First-principles data

With r2SCAN+rVV10, we obtain for Y$_2$CaTe$_4$ in C2/m a density of 5.02 g/cm³, an energy above competing phases of 3 meV/atom and a cohesive energy of 4.74 eV/atom.

Calculations on the (131) surface of NbGaGe in Cmcm with r2SCAN (remark: on (131), next to Ge and Nb) yield a barrier to splitting gaseous N2 in r2SCAN of 1.10 eV, a barrier to splitting adsorbed N2 in r2SCAN of 1.98 eV and a transition-state energy for splitting N2 in r2SCAN of 1.100 eV.

With r2SCAN, we obtain for Hf$_3$GeN in Cmcm a formation energy of -1.22 eV per atom.

With r2SCAN+rVV10, we obtain for LaSiTe$_3$ in P2$_1$/c a density of 5.67 g/cm³, an energy above competing phases of 1 meV/atom and a cohesive energy of 4.31 eV/atom.